| compound | system | functional | remark | result |
|---|---|---|---|---|
| hydroxylated α-cristobalite SiO2(101) (single silanols, 4.9 OH/nm²) | surface O atom (bonded to H and Si, and to Al of the adsorbate; donating an H bond to O; 0.1 Å below the adsorbate-free surface's top heavy atom) beside the adsorbed product of the step O-H* + AlMe2Cl → O-AlMeCl* + CH4, adsorbed at a surface density of 0.61 × 10¹⁴ per cm² | HSE06 ΔSCF on r2SCAN+rVV10 geometries | its lab check passed, but had no case like this; the product may have lower forms | O 1s BE (vs. E_vac of the adsorbate-free surface, one-point calibration to experiment) 540.00 eV; oxygen 1s core-electron binding energy shift (ΔCEBE) from the same level in the substrate 2.05 eV |
| Si | H in an interstitial position next to Fe in an interstitial position, charge +1, spin 1, about Cs symmetry, nucleus: Si with 4 Si at 2.34 to 2.53 Å and 1 Fe at 2.35 Å, 2.35 Å from the atom with the most spin | r2SCAN on HSE06 geometries | rough, as it's sensitive to the k-mesh; the isotropic part lacks core polarization | A_iso(²⁹Si) 13.6 MHz; anisotropic ²⁹Si hyperfine constant b (A∥ = a + 2b) 2.30 MHz |
| C in place of one Sc atom in the top plane of the Sc-terminated ScSi(010) surface | axes c < a < b, C relaxes off the site | r2SCAN+rVV10 on rescaled rev-vdW-DF2 geometries | the same calculation in rev-vdW-DF2 missed its lab check on pure metals; reference state: run without spin, though it may be magnetic; reference state: metastable, as the impurity lies lower away from the site | segregation energy E_seg with respect to the same type of site at a depth of 4.8 Å (negative if this site is favoured) -1.45 eV |
| amorphous Si3N4 with 4.3 NH2 and 4.3 NH per nm² | MoO2Br2 adsorbed on a full inhibitor layer of acetylacetone (enol) (bound by Hacac + NH2* → C5H7O2* + NH3; 3.4 per nm²), 1.16 nm² cell, gas at 10 Pa | transition-state theory on r2SCAN+rVV10 | not checked against measurements; one patch of a glass that a learned potential made; the slab has a lower form; with estimated vibrations | log10 of the equilibrium fractional coverage of the molecular (non-dissociated) precursor state at 400 °C, ignoring its reactions -5.9 |